## Ni7Pb [P-6m2]
PBEsol+DMFT results
long-time d-shell moment in the paramagnet (maximum over sites): 0.357 Bohr magnetons
maximum equal-time d-shell moment: 1.046 Bohr magnetons
mass enhancement factor: 2.142

## Mg2PbZnS4 [P3m1]
hybrid DFT (HSE06) results
ΔEf: -1.1 eV atom⁻¹

## cubic Cr3Au [Pm-3n]
BEEF-vdW results
DOS within ~0.2 eV of EF: 1.207 states/eV per atom
c11: 209.2 GPa
c12: 223.7 GPa
c44: 9.38 GPa

## Mn2In3 [P4/m], on the lattice of Ti2In3
DFT (r2SCAN) results
average nearest-neighbor distance ⟨dNN⟩: 2.959 Å
⟨dNN⟩ (Mn site, 12-fold coordination): 3.027 Å

## trigonal SnPt2S3Se3 [P3m1], -2.4% equibiaxial strain in (0001)
HSE06+D3 results
strain component in the direction normal to (0001): 3.780 %

## trigonal ordered W0.5Mo0.5S1.25Te0.75 [P3m1]
HSE06+D3(BJ) results
calculated direct gap Eg,dir: 0.951 eV

## tetragonal Cs2N3I [P4/mbm], in the unit cell of Cs2N3Br
DFT (r2SCAN) results
Voigt–Reuss–Hill shear modulus: 10.72 GPa
VRH Young's modulus: 27.99 GPa
c11: 38.95 GPa
c12: 16.40 GPa
c13: 18.21 GPa

## CTe2 [Pbcn], at 1.5 GPa
HSE06+D3 results
cell parameter a: 6.209 Å
length of lattice vector b: 7.998 Å
c-axis lattice parameter: 7.421 Å
crystal density: 4.817 g/cc
average nearest-neighbor distance ⟨dNN⟩: 1.895 Å
smallest first-neighbour distance of carbon: 1.895 Å

## orthorhombic Nb2VNi [Ama2], -1.6% [010] uniaxial strain
HSEsol+SOC results
calculated band gap: 0.0 eV

## monoclinic HfTa2Pt2S10 [C2/m]
rev-vdW-DF2 results
DOS within ~0.4 eV of EF: 0.289 states/eV per atom

## orthorhombic LaPtSi2 [Cmcm]
DFT (r2SCAN) results
calculated band gap: 0.0 eV

## monoclinic Pb3Te4 [C2/m]
DFT-PBEsol results
ΔEf: -0.2 eV atom⁻¹